Calculated properties

methylated amorphous SiO₂ as a model for SiOCH, with 2.8 Si–CH₃ nm⁻² and 1.4 OH nm⁻², reaction O-H* + HfCl4 → O-HfCl3* + HCl at a full inhibitor layer of (dimethylamino)trimethylsilane (bound by SiMe3(NMe2) + H* → SiC3H9* + C2H7N; 0.7 per nm²), supercell area 1.45 nm², p_gas = 10 Pa
functional: transition-state theory on r2SCAN+rVV10
remark: not checked against measurements; one patch of a glass that a learned potential made; the slab may have a lower form; with estimated vibrations
Arrhenius parameter E_a for the rate constant from the adsorbed state at 250 °C: 0.55 eV
log10 of the pre-exponential factor for the reaction from the adsorbed state in s⁻¹ at 250 °C: 12.7
log10 of the first-order rate constant for reaction of the adsorbed species, in s⁻¹, at 250 °C: 7.4
log k_b (base 10, backward reaction, s⁻¹) at 250 °C: 9.6
E_A (Arrhenius) for volatile product desorption at 250 °C: 0.26 eV
log10 of the pre-exponential factor for product desorption in s⁻¹ at 250 °C: 14.0